Simulation summary

[diffusion Monte Carlo on cohesion (with LDA's fixed nodes)] Be13C5N2 (C2): cohesive energy E_coh from diffusion quantum Monte Carlo = 5.04 eV per atom
[diffusion Monte Carlo on cohesion (with LDA's fixed nodes)] tetragonal ordered Ge0.25Si0.75C (I-42m, tetragonal): cohesive energy E_coh from diffusion quantum Monte Carlo = 6.23 eV per atom